Simulation summary

## Hf$_{2}$TaO$_{2}$N (Amm2, No. 38)
r2SCAN meta-GGA results
net magnetic moment: 0.00 μB per atom

## La$_{2}$Ce$_{2}$TiN$_{5}$ (Immm, No. 71)
DFT (PBEsol) results
net magnetic moment: 0.00 μB per atom

## InCrTeO$_{6}$ (P$\bar{3}$1c, No. 163)
r2SCAN+U results
net magnetic moment: 0.00 μB per atom

## Ca$_{2}$TiO$_{4}$ (Fd$\bar{3}$m, No. 227)
r2SCAN meta-GGA results
net magnetic moment: 0.00 μB per atom

## BaIn2P2 (P63/mmc)
r2SCAN+rVV10 results
net magnetic moment: 0.00 μB per atom

## BaSc4Os2Sn (Cmcm)
r2SCAN+rVV10 results
net magnetic moment: 0.00 μB per atom

## CuBe$_{3}$ (R3m, No. 160)
r2SCAN meta-GGA results
net magnetic moment: 0.00 μB per atom

## TiTa$_{2}$AlB$_{4}$ (P6$_{3}$/mmc, No. 194)
r2SCAN meta-GGA results
net magnetic moment: 0.00 μB per atom

## Ni$_{2}$IrPt$_{2}$AgAu (Cmmm, No. 65)
r2SCAN+rVV10 results
net magnetic moment: 0.00 μB per atom

## PbInTe2 (R-3m)
r2SCAN+rVV10 results
net magnetic moment: 0.00 μB per atom

## Ti$_{26}$Ta$_{3}$Nb$_{3}$N$_{32}$ (R32, No. 155)
r2SCAN meta-GGA results
net magnetic moment: 0.00 μB per atom

## SmRu$_{2}$P$_{2}$ (I4/mmm, No. 139)
r2SCAN meta-GGA results
remark: 4f moments left out
net magnetic moment: 0.00 μB per atom

## La$_{7}$MgMn$_{4}$Fe$_{3}$O$_{24}$ (R3, No. 146)
HSE06 hybrid DFT results
net magnetic moment: 0.00 μB per atom

## La7Cu8RhO16 (P-1)
r2SCANh results
net magnetic moment: 0.00 μB per atom

## Ni$_{2}$Pd$_{4}$Zn$_{5}$Sb$_{2}$ (R$\bar{3}$m, No. 166)
r2SCAN meta-GGA results
net magnetic moment: 0.00 μB per atom

## lanthanum (La) (Fm$\bar{3}$m, No. 225)
r2SCAN+rVV10 results
net magnetic moment: 0.01 μB per atom